First-principles data

- rhombohedral NbSCl (space group #160): DFT-PBEsol crystallographic density Dx 4.41 g cm⁻³